HSE06 gives a two-dimensional structure of Si₃H (bromine replacing the outermost hydrogen) a calculated bandgap energy of 1.57 eV. SevenNet-0+D3(BJ) (machine-learned potential) predicts that ordered Ga₀.₅Al₀.₅Sb(11-20) (P3m1) (film 4.3 angstroms in thickness) has a γ_surf of 0.52 J/m2. rev-vdW-DF2 gives a sheet of PbSe (Cmcm) (3 layers) a VBM depth below vacuum of 4.63 eV. SevenNet-l3i5 (machine-learned potential) gives Co₅Ni (P2/m) a mean atomic volume of 10.9 A^3/atom. PBE0@PBE gives the (11-20) surface of InAl2BP4 (P3m1) (5.6 Å film) a VBM depth below vacuum of 5.92 eV. rev-vdW-DF2 gives a two-dimensional structure of CdFeCl₄ (C2/m) (2 ML) an avg. NN distance r_NN of 2.506 Å, an out-of-plane distance between the outermost atoms of 8.700 Å and an average layer-to-layer distance of 5.829 Å. GGA-PBEsol gives InGaPAs (P1) a unit-cell parameter a of 4.075 Å, a b-axis lattice constant of 7.064 Å and a c of 10.81 Å. MACE-MPA-0+D3(BJ) (machine-learned potential) gives Hf2ZrTiS8 (C2/m) (remark: without LO-TO splitting) a highest phonon wavenumber at q = 0 (without LO–TO splitting) of 339 1/cm. r²SCAN predicts that SiC (Iba2) (remark: doubtful) has a mixing energy relative to Si and C in the Ia-3 structure of -40.43 meV per atom. HSE06 gives a two-dimensional structure of ordered W₀.₅Mo₀.₅S₂ a VBM depth below vacuum of 6.29 eV. AM05 predicts that a neutral Cd-on-Mg antisite in Mg2Cd2SeTe3 (Pmmm) (32-atom cell, from the pure elements) (remark: doubtful: it includes the strain energy of another functional's geometry) has an energy of formation of 1.28 eV. PBE+D3(BJ) predicts that a Br-on-S substitution in 1T-HfS₂ (P-3m1) (substitution level 1/18) has a unit-cell parameter a of 3.602 Å, a c of 5.829 Å, a mean dopant-site bond length (CN = 3) of 2.783 Å and a per-atom volume change ΔV/V_0 of 0.914 %. r²SCAN gives cubic antiperovskite Ca₃PbO a longitudinal wave speed c_L in a polycrystal of 4.989 km/s, a polycrystalline shear wave velocity of 3.156 km/s and a Debye temperature from elastic constants of 364.2 K. GGA-PBEsol predicts that a neutral Zn-on-Sn antisite in chalcopyrite ZnSnP2 (I-42d) (32-atom cell) has an average displacement of first-nearest-neighbor atoms away from the defect site of -0.140 Å and a largest atomic shift in the host crystal of 0.142 Å. MACE-MPA-0 (machine-learned potential) predicts that NbMnGe₄(100) (C2/m) (film 12.6 angstroms in thickness) has a γ_surf of 0.78 J/m2. HSE06@PBE gives NaBiO₂(001) (C2/c) (film 9.6 angstroms in thickness) a CBM depth below vacuum of 2.45 eV.